Calculated properties

crystal, symmetry, theory, result
Sn6Ti5Sc5, "Amm2, #38", DFT (r2SCAN), average volume per atom 21 A^3/atom
LaV2O9I, "Pbcm, #57", r2SCAN shifted to the HSE06 gap, refractive index along the a axis at 589 nm 2.15; n_b(589 nm) 2.18; c-axis refractive index at 589 nm 2.10